First-principles data

IrAl [Pm-3m], randomly placed W atoms on Ir sites, 2.8 per 100 lattice sites, or 6% of the Ir sites / DFT (PBEsol) / minimum W–W nearest-neighbor distance 2.51 Å / shortest W–Ir distance 3.00 Å / shortest W–Al distance 2.52 Å / minimum Ir–Ir nearest-neighbor distance 2.94 Å / shortest Ir–Al distance 2.49 Å / minimum Al–Al nearest-neighbor distance 2.89 Å
TiN [Fm-3m], randomly placed W atoms on Ti sites, 12.0 per 100 lattice sites, or 24% of the Ti sites / DFT (PBEsol) / minimum W–W nearest-neighbor distance 2.62 Å / shortest W–Ti distance 2.66 Å / shortest W–N distance 2.06 Å / minimum Ti–Ti nearest-neighbor distance 2.84 Å / shortest Ti–N distance 1.98 Å / minimum N–N nearest-neighbor distance 2.77 Å